{"formula": "film of orthorhombic BaB2Se6(001) on cubic Mg2Sn(110)", "xc": "r2SCAN+rVV10 with HSE06 band edges", "Ev(BaB2Se6) - Ev(Mg2Sn) [eV]": -1.22, "Ec(BaB2Se6) - Ec(Mg2Sn) [eV]": 1.33}
{"formula": "F-43m BP(110) on I-42d AgInTe2(110)", "xc": "r2SCAN+rVV10 with HSE06 band edges", "Ev(BP) - Ev(AgInTe2) [eV]": -0.105, "Ec(BP) - Ec(AgInTe2) [eV]": 1.05}
{"formula": "film of cubic NaCl(100) on tetragonal Ga2Te5(101)", "xc": "r2SCAN+rVV10 with HSE06 band edges", "Ev(NaCl) - Ev(Ga2Te5) [eV]": -2.19, "Ec(NaCl) - Ec(Ga2Te5) [eV]": 3.00}
{"formula": "P2/c ZnWO4(010) on P2/c MgWO4(010)", "xc": "r2SCAN+rVV10 with HSE06 band edges", "Ev(ZnWO4) - Ev(MgWO4) [eV]": 0.0487, "Ec(ZnWO4) - Ec(MgWO4) [eV]": -0.417}
{"formula": "film of tetragonal PrOI(001) on rhombohedral RbNdS2(10-11), lattice match 2", "xc": "r2SCAN+rVV10 with HSE06 band edges", "remark": "4f levels left out", "Ev(PrOI) - Ev(RbNdS2) [eV]": -1.33, "Ec(PrOI) - Ec(RbNdS2) [eV]": -0.0841}
{"formula": "film of cubic BaZrO3(100) on tetragonal MgTa2O6(100)", "xc": "r2SCAN+rVV10 with HSE06 band edges", "Ev(BaZrO3) - Ev(MgTa2O6) [eV]": 0.569, "Ec(BaZrO3) - Ec(MgTa2O6) [eV]": 0.804}
{"formula": "F-43m BAs(111)A on I41/amd HfSiO4(100), fit 2", "xc": "r2SCAN+rVV10 with HSE06 band edges", "Ev(BAs) - Ev(HfSiO4) [eV]": 4.80, "Ec(BAs) - Ec(HfSiO4) [eV]": -0.738}
{"formula": "R-3m NaRhO2(0001) on P63mc ZnO(10-10)", "xc": "r2SCAN+rVV10 with HSE06 band edges", "Ev(NaRhO2) - Ev(ZnO) [eV]": 1.49, "Ec(NaRhO2) - Ec(ZnO) [eV]": 2.21}
{"formula": "P42/nmc HfO2(101) on P-3m1 CaZn2As2(0001)", "xc": "r2SCAN+rVV10 with HSE06 band edges", "Ev(HfO2) - Ev(CaZn2As2) [eV]": -4.14, "Ec(HfO2) - Ec(CaZn2As2) [eV]": 0.946}
{"formula": "film of trigonal MgCl2(0001) on orthorhombic PdF4(110), lattice match 2", "xc": "r2SCAN+rVV10 with HSE06 band edges", "Ev(MgCl2) - Ev(PdF4) [eV]": 0.932, "Ec(MgCl2) - Ec(PdF4) [eV]": 4.98}
{"formula": "film of cubic Sc2O3(100) on cubic SnTe(100)", "xc": "r2SCAN+rVV10 with HSE06 band edges", "Ev(Sc2O3) - Ev(SnTe) [eV]": -3.76, "Ec(Sc2O3) - Ec(SnTe) [eV]": 1.67}
{"formula": "film of cubic RbMnF3(100) on cubic MgO(100)", "xc": "r2SCAN+rVV10 with HSE06 band edges", "Ev(RbMnF3) - Ev(MgO) [eV]": 0.00887, "Ec(RbMnF3) - Ec(MgO) [eV]": -1.20}
{"formula": "film of tetragonal Si3Ge(110) [diamond structure (100)] on orthorhombic AgCuS(010)", "xc": "r2SCAN+rVV10 with HSE06 band edges", "Ev(Si3Ge) - Ev(AgCuS) [eV]": 0.0320, "Ec(Si3Ge) - Ec(AgCuS) [eV]": -0.272}
{"formula": "film of tetragonal SrWO4(101) on cubic Ge(111), lattice match 3", "xc": "r2SCAN+rVV10 with HSE06 band edges", "Ev(SrWO4) - Ev(Ge) [eV]": -3.31, "Ec(SrWO4) - Ec(Ge) [eV]": 1.97}
{"formula": "film of hexagonal YInO3(10-10) on cubic Cu2O(110)", "xc": "r2SCAN+rVV10 with HSE06 band edges", "Ev(YInO3) - Ev(Cu2O) [eV]": -1.59, "Ec(YInO3) - Ec(Cu2O) [eV]": 0.0310}
{"formula": "Ia-3 Mg3P2(110) on F-43m InAs(110)", "xc": "r2SCAN+rVV10 with HSE06 band edges", "Ev(Mg3P2) - Ev(InAs) [eV]": -1.03, "Ec(Mg3P2) - Ec(InAs) [eV]": 0.912}
{"formula": "film of cubic BeSe(111)B on cubic ZrO2(111), lattice match 4", "xc": "r2SCAN+rVV10 with HSE06 band edges", "Ev(BeSe) - Ev(ZrO2) [eV]": 2.31, "Ec(BeSe) - Ec(ZrO2) [eV]": 0.651}
{"formula": "film of tetragonal BaWO4(001) on tetragonal Cu2ZnSnS4(001), lattice match 2", "xc": "r2SCAN+rVV10 with HSE06 band edges", "Ev(BaWO4) - Ev(Cu2ZnSnS4) [eV]": -3.41, "Ec(BaWO4) - Ec(Cu2ZnSnS4) [eV]": 1.48}
{"formula": "film of hexagonal LiO(11-20) on cubic Cu3VSe4(110)", "xc": "r2SCAN+rVV10 with HSE06 band edges", "Ev(LiO) - Ev(Cu3VSe4) [eV]": -2.12, "Ec(LiO) - Ec(Cu3VSe4) [eV]": 0.549}
{"formula": "film of monoclinic Li3TaO4(010) on cubic BaSnO3(100), lattice match 2", "xc": "r2SCAN+rVV10 with HSE06 band edges", "Ev(Li3TaO4) - Ev(BaSnO3) [eV]": -0.434, "Ec(Li3TaO4) - Ec(BaSnO3) [eV]": 3.14}
{"formula": "film of cubic CuBr(110) on monoclinic Cu2GeSe3(010)", "xc": "r2SCAN+rVV10 with HSE06 band edges", "Ev(CuBr) - Ev(Cu2GeSe3) [eV]": -0.596, "Ec(CuBr) - Ec(Cu2GeSe3) [eV]": 1.11}
{"formula": "film of orthorhombic LaLuO3(001) on tetragonal Ba2CaWO6(112)", "xc": "r2SCAN+rVV10 with HSE06 band edges", "Ev(LaLuO3) - Ev(Ba2CaWO6) [eV]": 0.607, "Ec(LaLuO3) - Ec(Ba2CaWO6) [eV]": 2.92}
{"formula": "P63/mmc BN(0001) on I4/mmm Cs2HgO2(001)", "xc": "r2SCAN+rVV10 with HSE06 band edges", "Ev(BN) - Ev(Cs2HgO2) [eV]": -2.88, "Ec(BN) - Ec(Cs2HgO2) [eV]": -0.774}
{"formula": "film of tetragonal NaMgAs(001) on hexagonal MoTe2(0001), lattice match 2", "xc": "r2SCAN+rVV10 with HSE06 band edges", "Ev(NaMgAs) - Ev(MoTe2) [eV]": 0.810, "Ec(NaMgAs) - Ec(MoTe2) [eV]": 1.36}
{"formula": "film of cubic CdTe(100) on monoclinic Al2O3(100)", "xc": "r2SCAN+rVV10 with HSE06 band edges", "Ev(CdTe) - Ev(Al2O3) [eV]": 3.37, "Ec(CdTe) - Ec(Al2O3) [eV]": -1.98}
{"formula": "P-3m1 Tm2O2S(0001) on Pnma SrTa2O6(101)", "xc": "r2SCAN+rVV10 with HSE06 band edges", "remark": "4f levels left out", "Ev(Tm2O2S) - Ev(SrTa2O6) [eV]": 1.24, "Ec(Tm2O2S) - Ec(SrTa2O6) [eV]": 0.566}
{"formula": "film of tetragonal FeGa3(101) on cubic RuTe2(110), lattice match 2", "xc": "r2SCAN+rVV10 with HSE06 band edges", "Ev(FeGa3) - Ev(RuTe2) [eV]": 0.261, "Ec(FeGa3) - Ec(RuTe2) [eV]": 0.481}
{"formula": "film of cubic ZnAl2S4(110) on cubic Ge(110)", "xc": "r2SCAN+rVV10 with HSE06 band edges", "Ev(ZnAl2S4) - Ev(Ge) [eV]": -1.51, "Ec(ZnAl2S4) - Ec(Ge) [eV]": 1.23}
{"formula": "film of tetragonal ZnGa2Te4(100) on cubic CdS(100)", "xc": "r2SCAN+rVV10 with HSE06 band edges", "Ev(ZnGa2Te4) - Ev(CdS) [eV]": 1.34, "Ec(ZnGa2Te4) - Ec(CdS) [eV]": 0.771}
{"formula": "film of rhombohedral Ba3As2O8(0001) on tetragonal BaZrN2(001)", "xc": "r2SCAN+rVV10 with HSE06 band edges", "Ev(Ba3As2O8) - Ev(BaZrN2) [eV]": -3.36, "Ec(Ba3As2O8) - Ec(BaZrN2) [eV]": 0.926}
{"formula": "Pm-3m KHgF3(100) on P63mc MgTe(10-10)", "xc": "r2SCAN+rVV10 with HSE06 band edges", "Ev(KHgF3) - Ev(MgTe) [eV]": -1.34, "Ec(KHgF3) - Ec(MgTe) [eV]": -2.29}
{"formula": "film of tetragonal TaBO4(110) on orthorhombic BaGeO3(001)", "xc": "r2SCAN+rVV10 with HSE06 band edges", "Ev(TaBO4) - Ev(BaGeO3) [eV]": -1.26, "Ec(TaBO4) - Ec(BaGeO3) [eV]": -1.47}